Simulation summary

(112̄0) hexagonal Ni₃Co surface (space group No. 187), film thickness 4.9 Å | EAM (force field) | γ_surf 2.09 J/m^2
LaScP2 (space group R-3m), (11-20) surface, 11.9 Å film | HSE06 hybrid DFT (remark: doubtful: it includes the strain energy of another functional's geometry) | γ_surf 1.33 J/m^2
(001) orthorhombic HfCu₂BaSe₄ surface (space group No. 23), film thickness 12.7 Å | HSE06 hybrid DFT | mean nearest-neighbor separation 2.481 angstrom | distance between the top and bottom atomic planes of the slab 11.64 angstrom | minimum nearest-neighbour distance 2.304 angstrom
Mo4S5SeTe2 (space group Pm), neutral S vacancy (site 3 of 5), 24-atom cell, from the pure elements | r2SCAN+D3(BJ) | energy of formation 3.76 eV
trigonal BiPdSe (space group No. 156), neutral Se-site vacancy, 27 atoms/cell | rev-vdW-DF2 | DOS within ~0.4 eV of E_F 0.444 states/eV per atom
T′-CuLa₂O₄, Ca replacing Cu, 1 out of 5 | HSE06 hybrid DFT (remark: doubtful: it includes the strain energy of another functional's geometry) | energy of substitution -4.25 eV
tetragonal K₂TeI₄ (space group No. 139) | TM | conduction-band effective mass 0.43 mₑ
monoclinic Al₁₀NiCuTi₂ (space group No. 6) | EAM (force field) | transverse acoustic velocity v_T in polycrystalline form 2.839 km/s | Debye characteristic temperature from elastic data 375.1 K
orthorhombic ordered ZrTe₀.₂₅Se₀.₇₅ (space group No. 25) | DFT (PBEsol) | volume 20.3 Å3/atom
(100) tetragonal Sn₅AuSb₄ surface (space group No. 139), film thickness 6.4 Å | r2SCAN+SOC (remark: doubtful: it includes the strain energy of another functional's geometry) | γ_surf 0.48 J/m^2
(110) tetragonal Ti₃NbHfC₅ surface (space group No. 107), film thickness 4.4 Å | HSE06 hybrid DFT | work function Φ 3.41 eV
CrIr2Rh (space group P4/mmm), neutral Ir-on-Cr antisite, 32-atom cell, from the pure elements | DFT (PBEsol) | energy of formation 1.05 eV
Zr3Se4Te2, S substituting for Te in a sheet, 10% S | DFT (PBEsol) | DOS within ~0.4 eV of E_F 0.216 states/eV per atom
Fe2Ni5 (space group R-3m), (11-20) surface, 6.1 Å film | r2SCAN meta-GGA | DOS within ~0.2 eV of E_F 0.950 states/eV per atom | spin polarization near E_F -67.02 % | highest spin magnetic moment among all atomic sites 3.248 μ_B
tetragonal CuNiRu₂ (space group No. 123), Mn replacing Cu, 1 out of 9 | DFT (PBEsol) (remark: doubtful) | net spin magnetisation per cell 0.839 μ_B
HgZnO2 (space group I-42d), (110) surface, 7.0 Å film | HSE06 hybrid DFT | ionization potential (IP) 7.00 eV
tetragonal PdPtSc₂ (space group No. 123), neutral Pd-site vacancy, relative to the pure elements, supercell of 32 atoms | r2SCAN-L (remark: doubtful: it includes the strain energy of another functional's geometry) | energy of formation 1.70 eV
orthorhombic MgBa₂As₂ (space group No. 36) | r2SCAN meta-GGA | m_h* (harmonic average over directions) 0.459 mₑ
LuPtP (space group P-6m2) | PET-MAD-S 1.6 (machine-learned potential) | volume 17.9 Å3/atom
(100) orthorhombic Bi₂SSe₂ surface (space group No. 62), film thickness 11.5 Å | r2SCAN+D3(BJ)+SOC (remark: doubtful: it includes the strain energy of another functional's geometry) | γ_surf 0.27 J/m^2
Ta4CoIr3Ge4 (space group R3m) | DFT (PBEsol) | volume 17.8 Å3/atom
chalcopyrite ZnSiP2 (space group I-42d), Pb substituting for Zn, 1 in 8 | r2SCAN meta-GGA | a 5.450 angstrom | c-axis length 10.48 angstrom | mean dopant-site bond length (CN = 4) 2.693 angstrom | volume change per atom 3.120 %
tetragonal Sr₃AsClBr₂ (space group No. 123), Se replacing Br, 1 out of 8 | r2SCAN meta-GGA (remark: doubtful) | net spin magnetisation per cell 0.460 μ_B | highest spin magnetic moment among all atomic sites 0.042 μ_B
monoclinic Sc₃NO₃ (space group No. 11), Cl replacing O (site 3 of 3), 1 out of 12 | optB86b-vdW (remark: doubtful: it includes the strain energy of another functional's geometry) | energy of substitution 4.50 eV
Cd3S2Te (space group P63mc), Ga substituting for Cd (next to 1 S and 3 Te), 1 in 18 | r2SCAN meta-GGA | calculated E_gap (HOMO-LUMO) 0.000 eV
(001) tetragonal HgP₂ surface (space group No. 96), film thickness 19.6 Å | DFT-LDA | conduction band minimum below the vacuum level 3.49 eV
tetragonal Li₂MgSiSe₄ (space group No. 121) | r2SCAN meta-GGA | volume 23.5 Å3/atom
tetragonal AlCo₂Zr₂ (space group No. 127), neutral O at an interstitial site, 30 atoms/cell | HSE06 hybrid DFT | DOS within ~0.4 eV of E_F 0.570 states/eV per atom
AlNiLaMg, (110)-oriented slab, slab thickness of about 8 Å, indexed in the ordered cell, Al atoms nearest the surface replaced with In | DFT (PBEsol) | mean nearest-neighbor separation 2.525 angstrom | thickness between the outermost atoms 7.054 angstrom | nearest-neighbor distance between a substituted site and the rest of the film 2.583 angstrom
hexagonal InPt₂Gd (space group No. 194) | PBEsol+SOC | DOS within ~0.2 eV of E_F 0.541 states/eV per atom | highest spin magnetic moment among all atomic sites 6.774 μ_B | maximum absolute m_orb over all atomic sites 0.031 μ_B
cubic Rh₇Sc₄Ge₆ (space group No. 229) | mBEEF | DOS within ~0.4 eV of E_F 0.413 states/eV per atom
monoclinic ordered ZnSiP₁.₅As₀.₅ (space group No. 5), Se replacing As, 1 out of 4 | HSE06 hybrid DFT (remark: doubtful: it includes the strain energy of another functional's geometry) | energy of substitution 0.82 eV